DFT results

wurtzite GaN [P63mc], Ga on N's site, charge -2 by r2SCAN (remark: such values missed their lab check) → initial-state N 1s core-level binding energy shift relative to the pristine crystal, averaged over 5 atoms at 3.3 Å from the defect center (lower value of 2 inequivalent site types at that distance) -0.96 eV, N 1s BE(defective) − BE(pristine), initial state only, 5-atom mean for the higher-valued of 2 kinds of site at 3.3 Å from the defect centre -0.91 eV
wurtzite beryllium monoxide, Mg_Be, neutral defects, 1 × 10²⁰ cm⁻³, 300 K, RTA by r2SCAN + T-matrix and Boltzmann transport (remark: this method missed its lab check) → cut-off frequency below which phonon modes account for 50% of the lattice heat conduction 10 THz, phonon MFP Λ at κ_cum/κL = 50% 54 nm
nonpolar o-phase (Pbcn) ZrO2 (010) film with 6 layers of metal ions and vacuum on both sides, indices defined for lattice constants 5.0, 5.6, 5.2 Å, nothing adsorbed by one-shot HSE06 on r2SCAN+rVV10 orbitals and geometries (remark: not checked against measurements; the Pbcn crystal isn't quite a minimum; the film left that phase as it relaxed, and what it became depends on the search) → surface excess energy per unit area relative to the parent crystal, averaged over both sides 1.282 J/m^2, relative energy ΔE referenced to monoclinic P21/c bulk 456.3 meV per cation
clean Si(100)-p(2×2) with buckled dimers, C atom (in C2H6N; bonded to 3 H and N; 2.1 Å above the adsorbate-free surface's top heavy atom) of reacted Sn(NMe2)4 (split into C6H18N3Sn (on Si) and C2H6N (on Si)), coverage 0.85 × 10¹⁴ cm⁻² by HSE06 ΔSCF on r2SCAN+rVV10 geometries (remark: its lab check passed, but had no case like this; other products may be lower) → EB(C 1s) (adsorbate-free surface E_vac = 0, calibrated to one experimental line) 291.01 eV
amorphous InGaZnO4 (cooled at 270 K/ps), Ga atom (neighbours O at 1.86, 1.92, 1.93 and 2.20 Å; H at 1.59 Å; nearest metal Zn at 2.94 Å; 1.59 Å from the defect) at interstitial H (charge -1; as H on metal; nearest metals Ga at 1.6 Å, Zn at 2.3 Å, Zn at 2.5 Å, In at 3.1 Å and Ga at 3.1 Å) by r2SCAN ΔSCF (remark: not checked against measurements; a learned potential made the glass; usually not the lowest form at this charge; without the cell's charged background, about 0.2 eV higher per unit of positive charge) → Ga 2p binding energy relative to the average for gallium in the defect-free film -0.32 eV
coherent Co/TiC(100) film-substrate system, with Co strained to the bare substrate by RPBE (remark: the same calculation in r2SCAN+rVV10 missed its lab check on wetting) → differential formation energy per atom of monolayer 1, unstrained bulk metal reference (wetting if negative) 1.17 eV, layer 2 addition energy per atom, relative to the equilibrium bulk metal -0.48 eV, layer 3 addition energy per atom, relative to the equilibrium bulk metal 0.28 eV, difference in surface energy between the 1 ML-covered and clean substrate, film atoms referenced to the bulk metal 2.00 J/m^2, cohesive energy per atom of the first monolayer on the substrate, including film–substrate bonding, vs. free atoms (positive = bound) 3.18 eV
corundum (aluminum(III) oxide), (F_O–H_i) defect complex, charge 0, C1 symmetry, local vibrational mode: the 3rd highest of 3 by r2SCAN → change in harmonic vibrational frequency on ¹⁸O labelling of a neighbouring ¹⁶O atom -3.7 1/cm
Au diffusion within the Σ5 symmetric tilt grain boundary with (210) boundary plane and [001] tilt axis in fcc Cu by RPBE (remark: the same calculation in r2SCAN missed its lab check) → vacancy-mediated migration barrier of substitutional Au on Cu sites along [001], as an Au–vacancy pair 0.81 eV, vacancy-mediated migration barrier of substitutional Au on Cu sites along [1-20], as an Au–vacancy pair 0.81 eV, migration activation energy Em of interstitial(cy) Au parallel to [001] 1.04 eV, migration activation energy Em of interstitial(cy) Au parallel to [1-20] 1.22 eV
the gas-phase dissociative ionization e⁻ + PH2(OMe) → PH2⁺ + OCH3 + 2 e⁻ by PBE0-D3(BJ)//ωB97X-D3(BJ) (remark: not checked against measurements) → 0 K thermochemical threshold energy 13.16 eV
CoSi2 (cobalt disilicide) [Fm-3m], W diffusion via vacancies, occupying the Co lattice site, associated with a missing Co atom by optB86b-vdW on r2SCAN geometries (remark: not checked against measurements; an upper bound; a lower path may be missing; activation energies built on it missed their lab check) → Em (3D) 2.34 eV, peak energy of the highest impurity–vacancy exchange step, measured from the most strongly bound impurity–vacancy pair 1.30 eV
P6_3mc ZnO with a substitutional Ga_Zn concentration of 8.8×10²⁰ cm⁻³ (2.08% of Zn sites), periodic dopants in the neutral charge state, lattice vectors of the r2SCAN-relaxed undoped host, spin-orbit effects omitted by HSE06 on r2SCAN geometries (remark: this method missed its lab check) → optical effective mass along the c axis (undoped host, rigid bands, same electron concentration) 0.408 m_e, basal-plane (⊥ c) electron conductivity mass of the pristine host under equivalent rigid-band n-type doping 0.425 m_e
cubic yttrium sesquioxide [Ia-3], As_i, in the lowest-energy configuration along its migration path by HSE06 (remark: a rival form or path lies close; not checked against measurements) → relaxation volume of the defect with charge -1, electron chemical potential at the VBM 25.8 Å^3, Ω_rel for q = -1 with EF at the conduction-band minimum 21.2 Å^3